DFT results

second transition state in the aqueous cleavage of the B-O bond of B(OH)2-OPO(OH)2 (a cluster model of borophosphosilicate glass) by water (helped by H3PO4), 3 further explicit waters, etchant at 1 mol/L, associative path; at this point: H transfer; B3LYP-D4/C-PCM; B–O distance to the leaving group: 1.492 angstrom; modulus of the imaginary frequency ω$_i$: 386 cm^-1
Si (Fd$\bar{3}$m), Mg interstitial at the interstitial-type Frank partial dislocation, Burgers vector 1/3⟨111⟩, line along ⟨110⟩, fault plane (111), core structure: 5/7 ring, with every atom fourfold, one defect per 15.4 Å of line; HSE06 on r2SCAN geometries (remark: not checked against measurements); equilibrium charge state q at the dislocation core for E$_F$ = E$_{VBM}$ + E$_g$/2: 0.00 e; ground-state charge of the defect in bulk material away from the dislocation, E$_F$ at the middle of the band gap: 2 e; (+2/0) transition level above the bulk valence band maximum for the defect at the dislocation core: 0.56 eV; bulk defect level (+2/+1) above E$_v$: 0.92 eV
monoclinic HfO$_2$($\bar{1}$11) hydroxylated to 2.3 bridged and 2.3 terminal OH groups/nm², O atom (in C4H13HfN2O; bonded to H and Hf) of the adsorbed product of the step O-Hf(NMe2)3* + H2O → O-Hf(NMe2)2(OH)* + HNMe2 (earlier: Hf(NMe2)4 binds at O-H and loses NMe2 as HNMe2), adsorbed at an areal density of 0.76/nm²; r2SCAN ΔSCF on r2SCAN+rVV10 geometries (remark: its lab check passed, but had no case like this; the product may have lower forms); O 1s XPS binding energy referred to the vacuum level of the surface before adsorption and calibrated to a single measured peak: 536.71 eV; ΔBE(O 1s) vs. the substrate peak: 1.50 eV; initial-state part of BE(O 1s) − BE(substrate O 1s): 0.13 eV; relaxation contribution to the O 1s chemical shift with respect to the substrate peak: 1.37 eV
amorphous In-Ga-Zn-O (In:Ga:Zn = 1:4:1), O atom (bonded to 4 Ga; to 3 Ga without the defect; 2.87 Å from the defect) at interstitial H (charge -1; as H on metal; nearest metals Ga at 1.5 Å, Zn at 1.7 Å, Ga at 2.9 Å, Ga at 3.3 Å and Ga at 3.4 Å); LAK on r2SCAN geometries (remark: such values missed their lab check; a learned potential made the glass; usually not the lowest form at this charge); ¹⁷O quadrupole coupling C_Q (eQV_zz/h): 4.28 MHz